{"compound": "Cu4Si", "space_group": "I4/m", "system": "-0.5% uniaxial strain along [110]", "method": "HSE06 hybrid DFT", "volume [Å³/atom]": 12.0}
{"compound": "Ta5Ga3 intermetallic", "space_group": "I4/mcm", "method": "GGA-PBEsol", "volume [Å³/atom]": 16.3}
{"compound": "ZrTe5", "space_group": "Cmcm", "method": "MACE-MPA-0+D3(BJ) (machine-learned potential)", "volume [Å³/atom]": 32.8}
{"compound": "Au6In5Bi intermetallic", "space_group": "R32", "system": "+3% [1-100] uniaxial strain", "method": "HSE06 hybrid DFT", "volume [Å³/atom]": 23.1}